Calculated properties

Formula & Symmetry & Theory & Remark & Energy ħω_pl of the lowest plasma resonance (highest-conductivity or mean polarisation) [eV] \\
\hline
Ca3GeN & Pm-3m & r2SCAN, for the best-conducting or the mean polarisation & above a zero of ε1 at 1.52 eV that is too damped to count & 6.59 \\
GaSnBi & I4mm & r2SCAN+rVV10, for the best-conducting or the mean polarisation & - & 13.52 \\